Task: estimate the SevenNet-l3i5 (machine-learned potential) result for the lanthanum yttrium niobium oxide LaYNb2O8 (I-4).
Answer: volume 14 Å3/atom

Q: What does PBEsol give for the (110) surface of PtPdCu2 (Fm-3m) (4.2 Å film)?
A: The surface energy γ is 1.8 J m-2.

Q: What does SevenNet-0+D3(BJ) (machine-learned potential) give for SiSbSe3 (R-3)?
A: The stiffness matrix element C44 is 8.46 GPa and the Hill-averaged Poisson ratio is 0.290.

Q: What does PBEsol give for ordered Zr0.5Ti0.5O2 (I4_1md)?
A: The heat of formation is -3.3 eV per atom.
When ZrTiO4 (Pbcn) is measured, the formation enthalpy is -2024.1 kJ/mol (298 K).